Calculated properties

When interstitial hydrogen in amorphous indium gallium zinc oxide (In:Ga:Zn = 1:1:2) (162-atom sample no. 2, Fermi level at the conduction band minimum, against ½H2) is calculated with HSE06 (remark: a learned potential made the glass; the activation energy is too high, to judge by measurements), the E$_{form}$,min + E$_{mig}$ (long-range), charge +1 is 0.35 eV.
When a surface Ga atom (bonded to 3 O, and to C of the adsorbate; 1.1 Å below the adsorbate-free surface's top heavy atom) beside intact adsorbed C2H4 on a-InGaZnO$_4$ functionalized with OH at 6.9 groups/nm² (coverage 0.86 per nm²) is calculated with PBEsol ΔSCF on r2SCAN+rVV10 geometries (remark: its lab check passed, but had no case like this; one small patch, and a learned potential made the glass; the surface is metastable, as it has a lower form; a bond of the surface opens), the gallium 2p3/2 core-electron binding energy shift (ΔCEBE) from the same level in the substrate is 0.10 eV.
We ran ωB97X-D3(BJ) on gaseous CoBr(CO)3 (name: bromotricarbonylcobalt) (remark: a ground state's spin is unsure) and found that its charge on the Co atom from Hirshfeld population analysis (HPA) is 0.06 e, its charge on the Br atom from Hirshfeld population analysis (HPA) is -0.30 e, its Hirshfeld charge per carbonyl ligand is 0.08 e, its unpaired spin population on cobalt from Hirshfeld analysis is 1.84, its unpaired spin population on bromine from Hirshfeld analysis is 0.15 and its Hirshfeld-integrated spin density on each CO fragment is 0.00.
We ran transition-state theory on optB88-vdW//r2SCAN+rVV10 on the reaction [C6H5N]H* + MoOF4 → [C6H5N]MoOF3* + HF at a full inhibitor layer of aniline (bound by aniline → C6H6N* + ½ H2; 2.6 per nm²) on pristine Mo(110) (1.54 nm² cell, gas at 10 Pa) (remark: not checked against measurements; each molecule is taken to wait as the bound ion; its electronic state is in doubt; the adsorbed precursor is ionized, so this holds only at about one per cell; with estimated vibrations) and found that its log10 of the site-normalized net reaction rate in s⁻¹ at 250 °C, with competing channels neglected is -6.7, its log10 of the site-normalized net reaction rate in s⁻¹ at 400 °C, with competing channels neglected is -3.0 and its log10 of the site-normalized net reaction rate in s⁻¹ at 550 °C, with competing channels neglected is -2.3.
We ran rev-vdW-DF2//r2SCAN+rVV10 on the reaction O-[C5H13O2Si]* + Hf(NEtMe)4 → O-Hf(NEtMe)3* + [C5H13O2Si]NEtMe* (Hf(NEtMe)4 = tetrakis(ethylmethylamido)hafnium) at a full inhibitor layer of trimethoxy(propyl)silane (bound by Si(nPr)(OMe)3 + H* → SiC5H13O2* + CH4O; 2.5 per nm²), less one molecule per cell, on amorphous HfO2 with 6.7 OH per nm² (1.19 nm² cell) (remark: not checked against measurements; an unconfirmed saddle; one patch of a glass that a learned potential made) and found that its apparent barrier (transition state vs. separated reactants) is 1.06 eV.
We ran r2SCAN on a Ga atom (bonded to 4 O; to 5 O without the defect; 2.25 Å from the defect) at an O vacancy (charge 0; the missing O was bonded to 3 Ga; nearest metals Ga at 1.5 Å, Ga at 1.6 Å, Ga at 2.2 Å, Ga at 3.4 Å and Ga at 3.5 Å) in amorphous-phase Ga$_2$O$_3$ (remark: not checked against measurements; a learned potential made the glass; with the core hole its sign may differ) and found that its initial-state Ga 1s core-level shift (CLS) from the mean Ga binding energy in the defect-free film is 0.09 eV and its initial-state contribution to the Ga 1s binding energy shift, referenced to the same atom with no defect present is 0.17 eV.
When the reactant complex (RC) for the ligand-exchange reaction MoF$_6$ + SiH$_3$N(CH$_3$)$_2$ → Mo(N(CH$_3$)$_2$)F$_5$ + SiH$_3$F in the gas phase (singlet) is calculated with ωB97X-D3(BJ), the d(Si–F) for the bond formed by the reaction is 2.49 Å and the Mayer bond order for the silicon–fluorine bond established in the course of the reaction is 0.08.
When the gas-phase reaction ScF → Sc + F is calculated with PBE0-D3(BJ) (remark: not checked against measurements; a ground state's spin is unsure), the bond-breaking enthalpy at 298 K is 596.5 kJ mol⁻¹ and the ΔS of reaction at T = 298 K and p = 1 bar is 111 J/(mol K).